{"formula": "Y₆BiAs₃S₂", "sg": "C2/m, no. 12", "xc": "DFT-r2SCAN", "heat of formation [eV/atom]": -1.83}
{"formula": "AgPtO₃", "sg": "R-3, no. 148", "xc": "DFT-r2SCAN", "heat of formation [eV/atom]": -0.40}
{"formula": "Sr₂Ti₂O₅", "sg": "Cc, no. 9", "xc": "r²SCAN+U", "heat of formation [eV/atom]": -3.17}
{"formula": "NbCoB₃", "sg": "Cmcm, no. 63", "xc": "DFT-r2SCAN", "heat of formation [eV/atom]": -0.56}
{"formula": "DyPSe₄", "sg": "P-1, no. 2", "xc": "r²SCAN+rVV10", "heat of formation [eV/atom]": -0.99}
{"formula": "Sr₄Pd₂Au", "sg": "Cm, no. 8", "xc": "DFT-r2SCAN", "heat of formation [eV/atom]": -0.60}
{"formula": "Zr₆MnS₂", "sg": "P-62m, no. 189", "xc": "DFT-r2SCAN", "heat of formation [eV/atom]": -0.75}
{"formula": "LaY₃Pd₁₂", "sg": "P4/mmm, no. 123", "xc": "DFT-r2SCAN", "heat of formation [eV/atom]": -0.87}
{"formula": "K₂PtNpO₆", "sg": "I4/mmm, no. 139", "xc": "DFT-r2SCAN", "heat of formation [eV/atom]": -1.98}
{"formula": "Rb2AgNp3S8", "sg": "P1", "xc": "r²SCAN+rVV10", "heat of formation [eV/atom]": -1.49}
{"formula": "BaRuGa₃", "sg": "Cm, no. 8", "xc": "DFT-r2SCAN", "heat of formation [eV/atom]": -0.46}
{"formula": "Zr₂Co₂Ni", "sg": "C2/c, no. 15", "xc": "DFT-r2SCAN", "heat of formation [eV/atom]": -0.19}
{"formula": "C₁₆H₃₀NiO₆", "sg": "P-1, no. 2", "xc": "r²SCAN+rVV10", "heat of formation [eV/atom]": -0.36}
{"formula": "KNiPaTe₃", "sg": "P2₁/m, no. 11", "xc": "r²SCAN+rVV10", "heat of formation [eV/atom]": -0.89}
{"formula": "MgCo₂Mn₂O₈", "sg": "Imm2, no. 44", "xc": "r²SCAN+U", "heat of formation [eV/atom]": -1.79}
{"formula": "CsLi₂Cd₂Cl₇", "sg": "I4/mmm, no. 139", "xc": "r²SCAN+rVV10", "heat of formation [eV/atom]": -1.83}
{"formula": "Ca2InN", "sg": "R-3m", "xc": "DFT-r2SCAN", "heat of formation [eV/atom]": -0.78}
{"formula": "Cu₆Ge", "sg": "R-3m, no. 166", "xc": "DFT-r2SCAN", "heat of formation [eV/atom]": 0.04}
{"formula": "U(PO₄)(OH)", "sg": "Cmce, no. 64", "xc": "r²SCAN+U", "heat of formation [eV/atom]": -2.75}
{"formula": "LaAg₄", "sg": "I4/mmm, no. 139", "xc": "DFT-r2SCAN", "heat of formation [eV/atom]": -0.19}
{"formula": "Pd₅Pt₅Cu₂", "sg": "C2/m, no. 12", "xc": "DFT-r2SCAN", "heat of formation [eV/atom]": -0.07}
{"formula": "KNa2TaO4", "sg": "I-42m", "xc": "DFT-r2SCAN", "heat of formation [eV/atom]": -2.46}
{"formula": "Sr₂Ag₂NpS₅", "sg": "C2/m, no. 12", "xc": "DFT-r2SCAN", "heat of formation [eV/atom]": -1.61}
{"formula": "Ru₂NbAl", "sg": "P4/mmm, no. 123", "xc": "DFT-r2SCAN", "heat of formation [eV/atom]": -0.67}